DFT results

Compound & Symmetry & Case & Method & Remark & Work function [eV] & measured \\
\hline
(110)-oriented RuIrGeSi surface & P4mm, #99 & t_film = 6.2 Å & r²SCAN & - & 4.93 & - \\
quaternary Heusler VFeCoAl & F-43m & (110) surface, 8.0 Å film & AM05 & - & 4.46 & - \\
(10-10)-oriented ordered Zr0.5Ti0.5N surface & R-3m, #166 & t_film = 5.3 Å & DFT-LDA & - & 4.04 & - \\
TaWS2Se2 & Pm & sheet, 1 layer & GGA-PBEsol & doubtful & 5.52 & - \\
(001)-oriented MnRuP2 surface & P21/m, #11 & t_film = 12.0 Å & GGA-PBE & doubtful & 5.14 & - \\
PtSn2 & - & (111)-oriented film, ca. 11 Å thick, outermost tin exchanged for ruthenium & GGA-PBE & - & 5.19 & - \\
TiVO4 & Cmmm & (010) surface, 6.5 Å film & GGA-PBEsol & - & 5.19 & - \\
MoRu & P-6m2 & (11-20) surface, 8.2 Å film & GGA-PBE & - & 4.19 & - \\
(100)-oriented PtNiAl2 surface & Pmn21, #31 & t_film = 8.3 Å & PBE+rVV10L & - & 4.82 & - \\
CoPd & - & (001)-oriented film, around 9 Å thick, {311} surface in the parent cubic setting & GGA-PBEsol & - & 4.89 & - \\
TaSTe & R3m, #160 & isolated sheet, layer count 3 & r²SCAN & doubtful & 4.90 & - \\
(010)-oriented ordered W0.2Mo0.8 surface & Fmmm, #69 & t_film = 4.4 Å & DFT-LDA & - & 4.73 & - \\
(010)-oriented W2MoSi6 surface & Fmmm, #69 & t_film = 7.9 Å & r²SCAN & - & 4.58 & - \\
moly disulfide (MoS2) & - & Sb_{S} center in a sheet, 4.17% Sb doping & DFT-LDA & doubtful & 5.78 & - \\
(11-20)-oriented Hf2Zr2C3N surface & R-3m, #166 & t_film = 8.2 Å & GGA-PBEsol & - & 3.48 & - \\
TaMo3Se8 & - & vanadium on the Mo site (site 2 of 3) in a sheet, sublattice concentration 1/9 & GGA-PBEsol & - & 5.40 & - \\
NbSnSeS3 & Pm, #6 & isolated sheet, layer number N = 1 & DFT-LDA & - & 5.74 & - \\
In6TeSe3S2 & - & I_{S} center in a sheet, sublattice concentration 1/6 & PBE+D4 & doubtful & 3.89 & - \\
(110)-oriented MgHg2 surface & I4/mmm, #139 & t_film = 10.8 Å & GGA-PBEsol & - & 4.01 & - \\
vanadium oxymonochloride (VOCl) & Pmmn, #59 & isolated sheet, layer count 2 & PBE+D3(BJ) & - & 5.18 & - \\
TiSSe & P3m1, #156 & isolated sheet, layer count 3 & DFT-LDA & - & 5.84 & - \\
copper (Cu) & Fm-3m, #225 & (111) slab, t_film = 4.2 Å & PW91 & - & 4.72 & work function 4.94 eV (fcc, single crystal, (111) face, photoemission) \\
NbSeTe & P63mc, #186 & isolated sheet, layer count 5 & PBE+D3(BJ) & doubtful & 5.01 & - \\
(11-20)-oriented Pd2BiSb surface & P-6m2, #187 & t_film = 6.3 Å & PW91 & - & 4.40 & - \\